## zero-bias junction of FE Hf₀.₅Zr₀.₅O₂(001) (Pca2_1) with Ti-terminated TiN(111) on both sides, single-domain ordered-alloy slab with 8 cation planes, rock-salt-structured TiN strained to match it, abrupt contacts, P = 0 for cubic fluorite
HSE06 band edges on the r²SCAN+rVV10 line-up results
remark: this method missed its lab check; the film became distorted at an interface
electron Schottky barrier height with polarization pointing away from the interface: 1.27 eV
electron barrier height for polarization directed toward the interface: 0.94 eV
depth of the valence-band maximum below the electrode Fermi level (P away from the interface): 4.46 eV
hole barrier Φ_h at the interface with positive bound polarization charge: 4.80 eV

## T-phase (P4mm) PbTiO₃ (001) layer between two grounded Pt (001) contacts, 17 cation planes thick, ending in TiO2, fcc Pt strained to fit the film, abrupt single-domain model, with Sn in place of all the outermost cations at its top interface, polarized away from the top interface
PBEsol on r²SCAN+rVV10 geometries results
remark: the same calculation in HSE06 missed its lab check
electron Schottky barrier height with polarization pointing away from the interface: 0.65 eV
electron barrier height for polarization directed toward the interface: 0.35 eV
depth of the valence-band maximum below the electrode Fermi level (P away from the interface): 1.05 eV
hole barrier Φ_h at the interface with positive bound polarization charge: 1.35 eV